First-principles data

Crystal & Space group & System & Theory & Remark & Theoretical lowest direct band-gap energy E$_{dir}$ [eV] & expt. \\
\hline
Ga$_6$S$_3$Se$_2$Te & - & nanosheet & PBEsol & - & 1.866 & - \\
MoTe2 & - & sheet & PBEsol & - & 1.206 & - \\
KCl (muriate of potash) & - & under an applied pressure of 3 GPa & HSE06@PBE & - & 6.911 & KCl (rocksalt, Fm-3m) at ambient pressure: band gap = 8.4 eV \\
tetragonal BaC2 & I4/mmm & - & PBEsol & - & 2.117 & - \\
CsBa2PI2 & P-6m2 & +2.25% shear strain between [0001] and [11-20] & PBE+D3 & - & 1.157 & - \\
Pb5SSe4 & I4/mmm & - & HSE06 & - & 0.670 & - \\
MgSnO2 & P4mm & at 2 GPa & PBE+D3(BJ) & - & 1.703 & - \\
As$_6$Ga$_8$PSb & Pmm2 & (001)-plane biaxial strain: +2%, cell clamped out of plane & PBEsol & doubtful: the gap is so narrow that the bands may be crossed or inverted & 0.043 & - \\
Ba$_3$In$_2$O$_3$Se$_3$ & Imm2 & - & PBEsol0 & - & 1.809 & - \\
LaBiAl2O6 & I-42m & - & r2SCAN & - & 3.145 & - \\
BaHfO$_6$SnSr & P4/mmm & - & HSE03 & - & 3.519 & - \\
Pb$_2$YTaS$_6$ (lead yttrium tantalum sulfide) & C2/m & in the unit cell of Pb$_2$BiTaS$_6$ & PBE0 & - & 2.292 & - \\
rock-salt gallium mononitride & - & - & MS2 & - & 2.991 & GaN (wurtzite, P63mc): band gap = 3.44 eV (300 K) \\
In$_4$S$_2$SeTe & - & nanosheet & PBE & - & 1.322 & - \\
thortveitite-type magnesium diarsenate & - & (001) plane strained biaxially by -1% & PBE0@PBE & - & 5.735 & - \\
Li$_2$TaNbO$_6$ (lithium tantalum niobium oxide) & C2 & - & HSE06@PBE & - & 5.765 & - \\